Computed values

[PBE] RbCdHg3As3 [Pmm2]: average distance between Cd and its 5 nearest neighbours = 2.939 Å